DFT results

## AlNbTiW (110) surface [P4mm, #99], d$_{slab}$ = 4.6 Å
TM results
DOS near E$_F$ (about ±0.2 eV): 1.172 states/eV per atom

## BaAgBi [P-6m2], (11-20) surface, 12.2 Å film
vdW-DF2 results
DOS near E$_F$ (about ±0.2 eV): 0.177 states/eV per atom

## AuBiPd$_2$, slab cut parallel to the (110) plane, approx. thickness 9 Å, Pt instead of the outermost Au
DFT-PBEsol results
remark: doubtful
DOS near E$_F$ (about ±0.2 eV): 0.481 states/eV per atom

## Ca, (0001) film, about 13 Å thick, with La for the outermost Ca
HISS+SOC results
DOS near E$_F$ (about ±0.2 eV): 1.670 states/eV per atom

## SnTaTi (001) surface [I4/mmm, #139], d$_{slab}$ = 14.6 Å
TASK results
DOS near E$_F$ (about ±0.2 eV): 0.423 states/eV per atom

## Fe$_5$PdPt$_4$ (110) surface [P4/mmm, #123], d$_{slab}$ = 3.8 Å
DFT-HSE06 results
remark: doubtful: the cells may be in different spin or electronic states, so their differences needn't come from the stated change
DOS near E$_F$ (about ±0.2 eV): 0.315 states/eV per atom
spin polarization around the Fermi energy: -36.60 %
largest atomic spin magnetic moment: 3.603 μ_B

## BaRh2In [P63/mmc]
r²SCAN+D3(BJ)-ATM results
DOS near E$_F$ (about ±0.2 eV): 0.702 states/eV per atom

## GaPSbSr$_2$ (010) surface [P2$_1$/m, #11], d$_{slab}$ = 6.6 Å
DFT-PBEsol results
DOS near E$_F$ (about ±0.2 eV): 0.364 states/eV per atom